DFT results

With PBEsol, we obtain for the band of the bend of CH bonded to two C and two Mo (mixed with the C-C stretch of CH bonded to two C and two Mo; the 3rd highest in wavenumber of 7 such; 2 modes per cell) at the reacting site before the step C5H5* + H* → CpH (earlier: CpH dissociates at a bond to H) on bare (110)-oriented Mo (lateral cell size 1.1 nm²) (remark: not checked against measurements) an IR band intensity per simulation cell (electric field along the surface normal) of 0.2 km/mol. Calculations on the reaction O-Mg(C5H5)* + H2 → O-MgH* + CpH (co-reactant's ligand exchange; following O-H* + MgCp2 → O-Mg(C5H5)* + CpH; the grafted Mg is bonded to one O and one OH of the surface) on α-cristobalite SiO2(101) with 4.9 single silanols per nm² (1.63 nm² cell) with RPBE//r²SCAN+rVV10 (remark: r2SCAN+rVV10 missed its lab check on barriers) yield an activation energy E_a measured from the adsorbed state of 0.96 eV, an energy of the activated complex with the isolated reactants taken as zero of 1.13 eV, a reverse activation barrier E_a,r with respect to the adsorbed products of 0.40 eV and an effective barrier with desorption included (largest climb from any state to a later one along the reaction path) of 1.13 eV. With ωB97M(2) with measured sublimation enthalpies and rev-vdW-DF2's formation energy of the solid, we obtain for the reaction 1/2 [CoCl2]2(g) + 3 SiH3CH3(g) → CoSi2(s) + SiCl2(g) + 9/2 H2(g) + 3 CH3(g) (remark: the same calculation in ωB97M-V missed its lab check) an enthalpy change of the reaction at 298 K of 4.47 eV. With r2SCAN, we obtain for an O atom (bonded to 2 In and 2 Ga; 3.35 Å from the defect) at an O vacancy holding one H (charge -1; as H on metal; the missing O was bonded to 2 In and 2 Ga; nearest metals Ga at 2.3 Å, In at 2.3 Å, Ga at 2.5 Å, In at 2.7 Å and Ga at 2.8 Å) in amorphous In-Ga oxide (In:Ga = 1:1) (remark: such values missed their lab check; a learned potential made the glass; it may ionize in a larger cell; metals trap two of the electrons, and in HSE06 such forms are almost never as stable as charge +1) a ¹⁷O QCC (C_Q) of -3.46 MHz and an electric field gradient asymmetry parameter of 0.52.